Simulation summary

MgVO3 [Cmcm, No. 63], +0.8% biaxial strain in the (100) plane | HSE06 | longest distance from V to its first shell of neighbours 1.636 Å | strain normal to the (100) plane -0.370 %
Ti6Nb2VZn3 [Cmmm, No. 65], -1.2% biaxial strain in the (001) plane | r2SCAN | longest distance from V to its first shell of neighbours 3.156 Å | strain normal to the (001) plane 1.648 %
NbVO5 [Pmn2_1, No. 31], +0.8% biaxial strain in the (001) plane | r2SCAN | longest distance from V to its first shell of neighbours 1.746 Å | strain normal to the (001) plane -0.647 %
V4NiPd [Cmmm, No. 65], +1.5% biaxial strain in the (001) plane | r2SCAN | longest distance from V to its first shell of neighbours 2.892 Å | strain normal to the (001) plane -2.233 %
VRuPtAu [Pmmm, No. 47], -3% biaxial strain in the (100) plane | r2SCAN (remark: doubtful) | longest distance from V to its first shell of neighbours 2.783 Å | strain normal to the (100) plane 3.460 %
V3B4 [Immm, No. 71], +2% uniaxial strain along [100] | r2SCAN | longest distance from V to its first shell of neighbours 2.340 Å | mean transverse strain -0.326 %
MgV2O6 [C2/m, No. 12] | r2SCAN | longest distance from V to its first shell of neighbours 2.073 Å
VRh [P2/m, No. 10], +2% biaxial strain in the (001) plane | r2SCAN | longest distance from V to its first shell of neighbours 2.809 Å | strain normal to the (001) plane -1.598 %
TaWV2S8 [Pmm2, No. 25] | r2SCAN+D3(BJ) | longest distance from V to its first shell of neighbours 2.401 Å
VClBr3 [Pmn2_1, No. 31], at 2 GPa | r2SCAN+D3(BJ) | longest distance from V to its first shell of neighbours 2.270 Å | change in volume -14.11 %
Ag2VPO6 [C2/m, No. 12], +1% biaxial strain in the (010) plane | r2SCAN | longest distance from V to its first shell of neighbours 1.693 Å | strain normal to the (010) plane -0.488 %
CuV2O6 [P-1], +0.5% uniaxial strain along [001] | HSE06 | longest distance from V to its first shell of neighbours 1.979 Å | mean transverse strain -0.130 %
V3Cu [Cmmm, No. 65], at 20 GPa | r2SCAN | longest distance from V to its first shell of neighbours 2.995 Å | change in volume -8.622 %
Mg3V2O8 [Cmce, No. 64], +1% biaxial strain in the (001) plane | r2SCAN | longest distance from V to its first shell of neighbours 1.794 Å | strain normal to the (001) plane -0.694 %
V2Al [Cmcm, No. 63], +2% biaxial strain in the (010) plane | r2SCAN | longest distance from V to its first shell of neighbours 3.090 Å | strain normal to the (010) plane -2.567 %
paramontroseite VO2 [Pnma], -2% biaxial strain in the (001) plane | r2SCAN | longest distance from V to its first shell of neighbours 2.095 Å | strain normal to the (001) plane 1.764 %
Tl3VO4 [Imm2, No. 44], +1.5% uniaxial strain along [100] | r2SCAN | longest distance from V to its first shell of neighbours 1.733 Å | mean transverse strain -0.503 %
Cs2VI3F [Immm], +3% uniaxial strain along [010] | HSE06 | longest distance from V to its first shell of neighbours 2.138 Å | mean transverse strain -0.557 %
MgLiVO4 [Cmcm, No. 63], at 2.5 GPa | HSE06 | longest distance from V to its first shell of neighbours 1.732 Å | change in volume -2.271 %
V2Al3 [C2/m, No. 12], +2% uniaxial strain along [001] | r2SCAN | longest distance from V to its first shell of neighbours 2.763 Å | mean transverse strain -0.540 %